DFT results

With r2SCAN, we obtain for Bi2Ba2O5 in P2_1/c, #14 a static dielectric constant of 36.8. With r²SCAN+U, we obtain for MnZn2SbO6 in P1, #1 (T/K = 300) a frequency below which heat is carried in 100 nm grains (50%) of 79 cm-1 and a frequency below which heat is carried in 100 nm grains (90%) of 239 cm-1.